| crystal | symmetry | theory | result |
|---|---|---|---|
| La3YO4Br2I2 | I4mm | DFT-LDA | hole mass (harmonic mean over directions) 0.667 m_e; energy of mixing from Y2O2BrI and La2O2BrI in the P4mm structure 5.121 meV/atom |
| WRu3 | I4/mmm | optB86b-vdW | volume 14.2 Å³ per atom |
| LaAuNiZn | R3m, No. 160 | HSE06 hybrid DFT | volume 20.4 Å³ per atom |
| LiSnF3 | R3m, No. 160 | PET-MAD-S 1.6 (machine-learned potential) | formation energy -2.71 eV per atom |